Computed values

tetragonal Sc2SrBa2S6 in I4mm, no. 107 by PBEsol (remark: doubtful: the cell and its end members may not have kept one structure) -> mixing energy relative to Ba3Sc2S6 and Sr3Sc2S6 in the Fmmm structure 12.89 meV/atom